Computed values

At the r2SCAN level, Mg4PtPdGe2 (11-20) (P-6m2) (10.9 Å film) shows a mean nearest-neighbour (NN) spacing of 2.629 angstrom, a film thickness t from the outermost nuclear positions of 9.170 angstrom and a shortest interatomic distance d_min of 2.416 angstrom.

According to rVV10, an As substitutional on Se (site 3 of 7) in TiSn3SSe7 (Pm) (1 in 14) (remark: doubtful: it relaxed to a cell whose proportions differ from the given one's by over 8%) has a substitution energy of 1.15 eV.

According to HSE06, Mg2Sc2MnS6 (110) (C2/m) (5.2 Å film) has a net magnetization of 0.45 μB per atom.

At the MACE-MPA-0 (machine-learned potential) level, Zr substituting for Ti in Hf2Nb2TiC5 (R3m) (1 in 4) shows a substitution energy of -0.04 eV.

According to r2SCAN, a N substitutional on O in Li2O (lithium oxide) (P42/mnm) (1 in 8) has a substitution energy of 5.66 eV.

At the PBEsol level, a Sn substitutional on Si (site 3 of 3) in Ge3Si3C4 (C2) (1 in 15) shows a density of states within about 0.4 eV of the Fermi energy of 0.147 states/eV per atom.

At the HSE06 level, a Co substitutional on Cu in La2Cu2O5 (Pbam) (1 in 8) shows a M_tot per cell of 2 Bohr magnetons and a largest atomic spin magnetic moment of 2.489 Bohr magnetons.

At the HSEsol level, NbTi2C3 (11-20) (P-3m1) (9.2 Å film) (remark: doubtful: it includes the strain energy of another functional's geometry) shows a specific surface energy of 4.08 J/m².

According to PBEsol, a S substitutional on N (next to 4 Cr, 1 Mo and 1 Ta) in TaMo2CrN2 (P4mm) (1 in 8) has a density of states within about 0.4 eV of the Fermi energy of 0.519 states/eV per atom, a DOS spin polarization near E_F of 27.74 %, a M_tot per cell of 7.218 Bohr magnetons and a largest atomic spin magnetic moment of 1.839 Bohr magnetons.

According to HISS, Sc5Fe2Cu (Fmmm) has a density of states within about 0.4 eV of the Fermi energy of 0.752 states/eV per atom.

According to MS1, the (110) surface of Sn2GeSi (I-42d) (4.3 Å film, hydrogen-capped) has an ionisation energy of 5.12 eV.

According to HSE06, a N substitutional on O (2-fold site) in NiV2O6 (nickel metavanadate) (Amm2) (4.17% N) (remark: doubtful) has a calculated maximum gap around the Fermi energy of 1.591 eV.

At the BEEF-vdW level, neutral interstitial O in W5Mo3 (Pmm2) (32-atom cell) shows a density of states within about 0.4 eV of the Fermi energy of 0.567 states/eV per atom.

According to PBEsol, a neutral missing Li atom in LiBaP (P63/mmc) (24-atom cell, from the pure elements) has a formation energy of 1.66 eV.

According to vdW-DF-cx, a Br substitutional on B in AlB2-type zirconium diboride (1 in 16) has a density of states within about 0.4 eV of the Fermi energy of 0.225 states/eV per atom.

According to PBEsol, a vanadium substitutional on Sr in Sr2SnO4 (strontium orthostannate) (Cmce) (8.33% V) has a M_tot per cell of 2.926 Bohr magnetons.

According to PBEsol, Nb3Cu2 (110) (I4/mmm) (6.9 Å film) has a specific surface energy of 2.17 J/m².

According to PBEsol, neutral antisite B on the N sublattice in Y2CoNiB2N2 (P-4m2) (32-atom cell, from the pure elements) has a formation energy of 3.75 eV.

According to AM05, Ir substituting for Nb in Sr2AlNbO6 (Fm-3m) (1 in 4) (remark: doubtful: it includes the strain energy of another functional's geometry) has a substitution energy of 8.28 eV.

According to r2SCAN+rVV10, a Fe substitutional on Ru in Ba3Ru2NiO9 (P-3m1) (1 in 4) (remark: not the ground state) has a M_tot per cell of 16 Bohr magnetons and a largest atomic spin magnetic moment of 2.707 Bohr magnetons.

At the HSE06 level, a neutral missing N atom (next to 5 Ti) in TiNbCN (P-6m2) (36-atom cell, from the pure elements) (remark: doubtful: it includes the strain energy of another functional's geometry) shows a formation energy of 3.04 eV.

At the r2SCAN level, Mg3Y3PdCuAl (P3) shows a density of states within about 0.4 eV of the Fermi energy of 0.689 states/eV per atom.

According to HSE06, Y8GeAs4S3 (R-3m) has a density of states within about 0.4 eV of the Fermi energy of 0.197 states/eV per atom.

According to r2SCAN, a S substitutional on N (site 7 of 8) in Mo5Cr3N8 (P3m1) (4.17% S) has a cell length a of 2.826 angstrom, a c-axis length of 21.97 angstrom, a mean dopant-site bond length (CN = 6) of 2.315 angstrom and a relative change in mean atomic volume of 2.181 %.

At the HSE06 level, a neutral Y vacancy (next to 1 Ge and 6 Pd) in Y4Pd3Ge (Pmm2) (32-atom cell, from the pure elements) (remark: doubtful: it includes the strain energy of another functional's geometry) shows a formation energy of 2.94 eV.

According to PET-OMat-S (machine-learned potential), Ta3Os (P4/mmm) has an atomic volume of 17.2 A^3/atom.

According to r2SCAN+rVV10, SrIn2SnO6 (11-20) (R-3) (8.3 Å film) has an electron affinity (EA) of 4.36 eV.

According to PBEsol, SrMg2InGe (I4mm) has a density of states within about 0.2 eV of the Fermi energy of 0.277 states/eV per atom, a polycrystalline shear modulus in the Voigt-Reuss-Hill approximation of 31.43 GPa, a Hill Young's modulus E_H of 76.12 GPa, an elastic modulus C11 of 75.16 GPa, an elastic modulus C12 of 27.21 GPa and an elastic modulus C13 of 25.24 GPa.

According to HSE06, LaNi2Al5 (010) (Immm) (17.5 Å film) has a density of states within about 0.2 eV of the Fermi energy of 0.323 states/eV per atom.

According to r2SCAN, a Re substitutional on Ni in tetrataenite (NiFe) (1 in 16) (remark: doubtful) has a cell length a of 2.517 angstrom, a c-axis length of 3.559 angstrom, a mean dopant-site bond length (CN = 12) of 2.558 angstrom and a relative change in mean atomic volume of 0.995 %.

According to vdW-DF3-opt2, a Cl substitutional on S (next to 2 Hf and 1 Sn) in HfSnS4 (C2/m) (1 in 24) has a calculated occupied-unoccupied gap of 0.000 eV.

According to HSE06, TiTaZnC (11-20) (R3m) (4.6 Å film) has a density of states within about 0.2 eV of the Fermi energy of 0.465 states/eV per atom.